Simulation summary

Compound; Space group; System; Theory; Remark; Isotropic ⁴⁵Sc hyperfine coupling a [MHz]; Axial ⁴⁵Sc hyperfine coupling b (A∥ = a + 2b) [MHz]
wurtzite GaN; P63mc; Cd on Ga's site next to Sc on Ga's site, charge 0, spin 1/2, about Cs symmetry, nucleus: Sc with 4 N at 2.04 to 2.07 Å, part of the defect, 5.2 Å from the atom with the most spin; r2SCAN on HSE06 geometries; transition-metal guests' couplings missed their lab check; 7.05; 1.91